First-principles data

wurtzite AlN alloyed with Y at 8.33% of cation sites, where Y-containing and Y-free basal cation planes alternate, unstressed, Al44Y4N48 simulation cell, polarization switching of 48 f.u. along the lowest unconstrained path identified by r2SCAN+rVV10 => saddle-point volume per cation site 22.22 Å3, (c/a)_TS 1.604, calculated electronic band gap (at the transition state) 3.77 eV
polar orthorhombic HfO2 (S.G. 29, Pca21), 3.12% O site vacancies, uncompensated, uniform P → −P switching, polar ↔ spacer layer conversion, unstressed Hf32O62 cell by r2SCAN+rVV10 (remark: another path to the same state is lower) => saddle-point volume per cation site 35.10 Å3, calculated electronic band gap (at the transition state) 1.69 eV
polar orthorhombic (Pca21) HfO2 with Sr on 3.12% of the cation sites and compensating vacancies on 1.56% of the O sites, (111) film at -3% biaxial strain, one quasi-random Hf31SrO63 cell, uniform polarization reversal with oxygen crossing the cation planes, through Pbcm by r2SCAN+rVV10 => saddle-point volume per cation site 31.80 Å3, calculated electronic band gap (at the transition state) 3.95 eV
AlN:Mg,Zr (8.33 and 8.33 cat%, respectively), layered hexagonal structure with the layers fixed flat, cell and ions relaxed to zero stress, single Al40Mg4Zr4N48 SQS cell by r2SCAN+rVV10 => V/N_cation 20.57 Å3, c/a 1.265
wurtzite AlN with B on 16.7% of the cation sites, (0001) film at -2% biaxial strain, one quasi-random Al40B8N48 cell by r2SCAN+rVV10 => V/N_cation 18.57 Å3, c/a 1.657, average internal parameter u 0.3771, average in-plane stress (positive = tensile, negative = compressive) -11.2 GPa
Sr-Sn co-doped wurtzite AlN with 8.33% Sr and 8.33% Sn on the cation sites, cell and ions relaxed to zero stress, single Al40Sr4Sn4N48 SQS cell by r2SCAN+rVV10 => V/N_cation 22.81 Å3, c/a 1.601, average internal parameter u 0.3823
tetragonal Hf0.25Zr0.75O2 in P42/nmc with non-compensating O vacancies at 3.12% of the O sites, cell and ions relaxed to zero stress, single Zr24Hf8O62 SQS cell by r2SCAN+rVV10 => V/N_cation 33.29 Å3
HfO2 in space group Pca2₁ (No. 29), (101)-oriented film, +3% biaxial strain by r2SCAN+rVV10 => V/N_cation 34.28 Å3, mean polar displacement of the anions from their fluorite sites 0.249 Å, average in-plane stress (positive = tensile, negative = compressive) 10.0 GPa
Lu-substituted wurtzite GaN (33.3% cation-site substitution), film orientation (0001), +3% biaxial strain, Ga32Lu16N48 simulation cell, one quasi-random structure by r2SCAN+rVV10 => V/N_cation 26.36 Å3, c/a 1.472, average internal parameter u 0.4030, average in-plane stress (positive = tensile, negative = compressive) 7.3 GPa
t-ZrO2:Ca (P42/nmc) with 3.12% Ca on the cation sublattice and 1.56% charge-compensating V_O on the O sublattice, on a (001) polar-phase template at 0% epitaxial strain, in its own energetically favored orientation, one Zr31CaO63 quasirandom configuration by r2SCAN+rVV10 => V/N_cation 33.95 Å3, average in-plane stress (positive = tensile, negative = compressive) 1.4 GPa
planar-constrained hexagonal h-GaN with 16.7% of the cations replaced by La, on a wurtzite-phase (0001) template at -2% epitaxial strain, single quasirandom Ga40La8N48 supercell by r2SCAN+rVV10 => V/N_cation 26.90 Å3, c/a 1.815, average in-plane stress (positive = tensile, negative = compressive) -6.3 GPa
polar orthorhombic (Pca21) ZrO2 with Y on 6.25% of the cation sites and compensating vacancies on 1.56% of the O sites, (111) film at -2% biaxial strain, one quasi-random Zr30Y2O63 cell, uniform polarization reversal through the tetragonal structure by r2SCAN+rVV10 => saddle-point volume per cation site 33.69 Å3, calculated electronic band gap (at the transition state) 4.04 eV